We ran GGA-PBEsol on CsLuSe2 (P-3m1) and found that its E_f is -1.7 eV atom⁻¹.
When Al5P2As2Sb (R3m, no. 160) is calculated with GGA-PBEsol (remark: doubtful: the gap is so narrow that the bands may be inverted), the electron effective mass m* is 0.32 m0.